With DFT (r2SCAN), we obtain for ThS (#194) an elastic shear modulus of 62 GPa and a Young's modulus of elasticity of 156 GPa.
Calculations on Li6CuV2O6F3 (#2) with r2SCAN+U yield an elastic shear modulus of 65 GPa and a Young's modulus of elasticity of 161 GPa.
Calculations on AsP (P63mc) with r2SCAN+D4 yield an elastic shear modulus of 20 GPa and a Young's modulus of elasticity of 49 GPa.
Calculations on Ti2TcRu (Fm-3m) with DFT (r2SCAN) yield an elastic shear modulus of 99 GPa and a Young's modulus of elasticity of 258 GPa.